Calculated properties

AlN (aluminum nitride) (P6_3mc, No. 186), ordered alloy with arsenic at a site fraction x = 1/8 on the nitrogen sublattice, wurtzite, charge-neutral Al8N7As supercell, space group P3m1, (10-10)[-12-10] shear, other stress components relaxed
functional: RPBE
shear force per unit deformed area at 1.4% shear strain: 1.31 GPa
shear force per unit deformed area at 3.5% shear strain: 3.24 GPa
shear force per unit deformed area at 7% shear strain: 6.26 GPa
shear force per unit deformed area at 10.5% shear strain: 8.83 GPa
shear force per unit deformed area at 14% shear strain: 10.7 GPa
shear force per unit deformed area at 15.8% shear strain: 11.1 GPa

Si (Fd-3m), ordered alloy with Sn on 1 of 16 Si sites, neutral Si15Sn cell of symmetry F-43m, in shear on (111) along [11-2], other stresses relaxed
functional: r2SCAN meta-GGA
shear force per unit deformed area at 21% shear strain: 7.26 GPa
shear force per unit deformed area at 24.5% shear strain: 7.70 GPa
shear force per unit deformed area at 28% shear strain: 8.03 GPa
shear force per unit deformed area at 31.5% shear strain: 8.22 GPa
shear force per unit deformed area at 35% shear strain: 8.22 GPa
shear force per unit deformed area at 38.5% shear strain: 8.23 GPa